| Compound | Space group | Case | Functional | Remark | Result |
|---|---|---|---|---|---|
| elemental silicon | - | Cᵢ–In(Si) center, overall spin moment 1 μB when the defect charge is 0, 0 μB when it is -1 | DFT (r2SCAN) | from an extrapolated curve; such barriers missed their lab check, and real ones can be far lower | classical hole-capture energy barrier from the crossing of the configuration-coordinate curves, initial charge -1 0.64 eV |
| ordered In₀.₅Al₀.₅P | P4̄m2 | Pd(In) | DD-RSH-CAM | - | shortest Pd–P bond length, q = +1 2.37 Å; off-center displacement of Pd (charge state +1) 0.02 Å; shortest Pd–P bond length, q = 0 2.35 Å; off-center displacement of Pd (charge state 0) 0.05 Å; shortest Pd–P bond length, q = -1 2.41 Å; off-center displacement of Pd (charge state -1) 0.01 Å |
| bare WC(0001), ending in W | - | ordered monolayer of the carboxylic acid C7H6O2 (R-COOH → RCOO* + ½ H2, R = phenyl) | BEEF-vdW on rev-vdW-DF2 geometries | not checked against measurements; a small difference, which magnifies errors; at one density or more, a carboxylate has bent over, and binds through its carbon too; at one density or more, a ring has leant over, and binds through its carbons | incremental reaction energy per added molecule (3.42 → 3.90 nm⁻², negative if exothermic) -3.1 eV; incremental reaction energy per added molecule (3.90 → 4.55 nm⁻², negative if exothermic) -2.0 eV |
| polar Pca2_1 Hf₀.₅Zr₀.₅O₂(111) slab between the (0001) faces of two ruthenium electrodes shorted together | - | 6 cation planes thick, ordered alloy, hcp Ru strained to fit the film, abrupt single-domain model, polarization counted from cubic fluorite, with V in place of all the outermost cations and 1/2 O added for each outermost cation at its top interface, at the bottom electrode | RPBE on r²SCAN+rVV10 geometries | the same calculation in r2SCAN+rVV10 missed its lab check; sensitive to spin; includes any change in the interface's bonding | electron barrier with polarization pointing away from the electrode minus that with it pointing toward the electrode -0.15 eV |
| gaseous Te(hmds) | - | name: (bis(trimethylsilyl)amido)tellurium | ωB97M-V//ωB97X-D3(BJ) | not checked against measurements | adiabatic ionization energy 7.26 eV |
| solid Hf(C12H24N3)2Cl2 (C12H24N3 has SMILES CC(C)N=C([N-]C(C)C)N1CCCCC1) | - | molecular solid, P1̄, 2 f.u. per primitive cell, assumed isostructural with the titanium analogue | r²SCAN+rVV10//rev-vdW-DF2 | the same calculation in rev-vdW-DF2 missed its lab check on differences between like compounds | static energy of sublimation ΔE_sub, phonons and molecular vibrations excluded 186.0 kJ/mol; estimated sublimation enthalpy ΔH_sub at 298 K (static ΔE_sub − 2RT) 181.1 kJ/mol |
| hydroxylated α-Al₂O₃(11̄02) surface, 4.1 terminal OH groups and 4.1 bridging OH groups per nm² | - | ordered monolayer of the aminosilane C22H49NSi (O-H* + R-SiMe2(NMe2) → O-SiMe2R* + HNMe2, R = octadecyl), areal density 2.74 nm⁻², 2-molecule supercell | rev-vdW-DF2 | this kind of calculation missed its lab check; such changes were mostly too negative | change in work function after coating, taken as the vacuum-level step with band bending neglected 0.15 eV |
| MoO₂Br₂ + Si(NH₂)₄ → MoO₂(NH₂)Br + SiBr(NH₂)₃ transition state (gas phase) | - | singlet path; second reactant: a molecular model of an amino group; surface modeled: silicon nitride | ωB97X-V | another of the model's groups binds in the highest saddle, which may lie too low | r(Si–Br) for the bond being formed 2.44 Å; Mayer bond index for the forming Si-Br bond 0.80 |
| rutile titania | - | Os(Ti), charge 0, spin 1, about D2h symmetry, nucleus: Os with 6 O at 1.95 to 2.01 Å, part of the defect and with the most spin | r²SCAN on HSE06 geometries | transition-metal guests' couplings missed their lab check; the orbital term is left out, and may be large; the isotropic part lacks core polarization; in a test radical the isotropic part was over 25% off the all-electron value | ¹⁸⁹Os anisotropic hyperfine parameter b (A∥ = a + 2b) 32.8 MHz |
| gallium(III) nitride | - | Fᵢ–Mn(Ga) center, charge +1, spin 1, about Cs symmetry, nucleus: Mn with 1 F at 1.85 Å and 4 N at 1.87 to 1.91 Å, part of the defect and with the most spin | r²SCAN on HSE06 geometries | not checked against measurements; may be spin-contaminated | CQ(⁵⁵Mn) -58.6 MHz |
| Sb-doped Zn₂SnO₄ (P₄₁₂₂), 12.5% Sb_Sn, 1.5×10²¹ cm⁻³ | - | neutral dopants in a periodic supercell, undoped r2SCAN lattice parameters, without SOC | DFT (r2SCAN) | not checked against measurements | doping shift ΔEv of the lowest-energy component of the split VB edge -0.180 eV; spectral weight w of the lowest-lying state split from the VB edge 19 %; Ev(doped) − Ev(undoped) for the second-lowest sublevel of the split edge -0.045 eV; weight of the second-lowest split VBM level in the spectral function 46 %; doping-induced shift of the third-lowest split valence band edge level 0.006 eV; SW of the third-lowest valence-band-edge sublevel 31 % |
| 4H-carborundum | - | Hᵢ–Al(Si) center, k configuration on the Si sublattice, M(q = -1) = 1 μ_B, M(q = -2) = 0 μ_B | HISS | one charge is never the lowest (negative U); the pair isn't bound at some charges; such barriers missed their lab check, and real ones can be far lower | classical electron capture barrier at charge -1 from the configuration coordinate diagram 0.19 eV; Marcus barrier for electron capture in charge state -1 0.24 eV; Eb (Marcus), hole capture, q = -2 0.32 eV |
| IrAl | Pm-3m | Co migration by the vacancy mechanism, on Ir's site, paired with a vacancy of Ir | optB86b-vdW on r²SCAN geometries | not checked against measurements; an upper bound; activation energies built on it missed their lab check | Em (3D) 4.31 eV; E_saddle,max (solute hops) − E_min (solute–vacancy pair) 3.10 eV |
| titanium monoaluminide | P4/mmm | L1_0, uniaxial tensile stress along [100] with the remaining stress components relaxed to zero | DFT (r2SCAN) | run without spin, though a magnetic state lies lower at the highest stress | transverse strain perpendicular to the loading direction and to [010] at 1% tensile strain -0.3 %; transverse strain perpendicular to the loading direction and to [010] at 2.5% tensile strain -0.7 %; transverse strain perpendicular to the loading direction and to [010] at 5% tensile strain -1.3 %; transverse strain perpendicular to the loading direction and to [010] at 7.5% tensile strain -1.8 %; transverse strain perpendicular to the loading direction and to [010] at 10% tensile strain -3.4 %; transverse strain perpendicular to the loading direction and to [010] at 12.5% tensile strain -5.2 % |
| polar orthorhombic (Pca21) HfO2 with Y on 6.25% of the cation sites and compensating vacancies on 1.56% of the O sites | - | (001) film at -3% biaxial strain, one quasi-random Hf30Y2O63 cell, uniform polarization reversal with oxygen crossing the cation planes, through Pbcm | r²SCAN+rVV10 | - | VTS per cation 32.09 Å3; calculated bandgap energy (at the transition state) 3.6 eV |
| MoBr4 adsorbed on Si-terminated Mo3Si(110) precovered with 5.9 I per nm² | - | 1.35 nm² cell | optB88-vdW//rev-vdW-DF2 | the same calculation in rev-vdW-DF2 missed its lab check on clean surfaces; an adsorbed state may be short-lived; it may split as it lands; it binds differently on the clean surface | change in adsorbate binding energy from the clean surface (positive = weakened, negative = strengthened) 2.96 eV |
| bare Pd(111) | - | N atom (in NH2; bonded to 2 H, and to 2 Pd of the surface; one of 2 alike) of the adsorbed product of the step N2H4 → NH2* + NH2* (N2H4 dissociates at its N-N bond), coverage 0.95 per nm² | RPBE ΔSCF on r²SCAN+rVV10 geometries | the product may have lower forms | N 1s core-level binding energy (CLBE, Fermi-level reference, aligned to one measured peak) 397.84 eV |
| Al/Cu-terminated θ-CuAl₂(101) with adsorbed cyclo[CH₂CH₂CH₂CH₂CH₂CH₂CHCH] | - | - | rev-vdW-DF2 | this method missed its lab check | binding energy to the surface (negative if bound) -0.70 eV; energy of formation from CH₄(g) and H₂(g) 6.16 eV |
| C | Fd-3m | Si on C's site next to a vacancy of C, charge 0, spin 1, about D3d symmetry, nucleus: C with 4 C at 1.54 to 1.56 Å, 2.49 Å from the atom with the most spin, mean of 6 alike | hybrid DFT (HSE06) | - | smallest-magnitude principal value of the ¹³C hyperfine tensor 2.57 MHz; intermediate-magnitude principal value of the ¹³C hyperfine tensor 2.60 MHz; ¹³C hyperfine principal value Azz (largest in magnitude) 5.90 MHz; core-polarization contribution to the ¹³C isotropic hyperfine coupling constant -1.12 MHz |
| HfSiO₄ (amorphous) | - | reaction Si-O + CH3OH → Si-OCH3 + H-O of one molecule with one Si-O bond, one site chosen for a low-lying TS, bond length 1.6 Å, attacked Si neighbors: 4 O, leaving O neighbors: 1 Si + 1 Hf, Si–O–Hf angle: 151° | PBE0-D3(BJ) on r²SCAN+rVV10 geometries | barely checked against measurements; a learned potential made the glass; probably about 0.2 eV too low, to judge by coupled cluster on molecules; the search is unsure in glasses with a metal; the attacked bond doesn't fully break | ETS (vs. free gas + empty glass) 0.39 eV |
| monoclinic zirconium oxide | P2₁/c | Sc(Zr)–Ga(Zr) center, charge -1, spin 1/2, about C1 symmetry, nucleus: Zr with 7 O at 2.05 to 2.28 Å, 2.28 Å from the atom with the most spin | hybrid DFT (HSE06) | this charge is never the stable one | ⁹¹Zr nuclear quadrupole coupling constant (NQCC) -38.3 MHz; EFG asymmetry parameter η 0.51; integrated spin magnetization in the atom's Voronoi volume -0.012 electrons; atomic s spin population ρs (PAW sphere) -0.002 electrons; net p-electron spin within the atom's projector augmented-wave sphere -0.001 electrons; d-orbital spin population in the atom's PAW sphere -0.009 electrons |
| cubic indium sesquioxide | - | Oᵢ–Ga(In) center, most stable configuration of each charge state | DFT (r2SCAN) | not checked against measurements | ΔV_rel (q = +1, EF = EV) 1.0 Å3; relaxation volume at charge +1, Fermi level at the bottom of the conduction band 6.5 Å3 |
| rocksalt lead(II) selenide | Fm3̄m | Fᵢ, Δμi = 0 for all elements, relative to the elemental phases | rev-vdW-DF2 with HSE06 band edges | a lower state may be missing; not checked against measurements | midgap formation energy -2.48 eV; lowest-formation-energy charge state at midgap -1 e |
| Br2 adsorbed on bare monoclinic HfO2(-111) | - | coverage 0.76 per nm², reacted: split into Br (on Hf) and Br (on O), 1 Br-Br bond opened | HSE06-D3//r²SCAN+rVV10 | not checked against measurements; other products may be lower | adsorption energy with surface reaction, referenced to the gas-phase molecule (exothermic negative) -1.28 eV |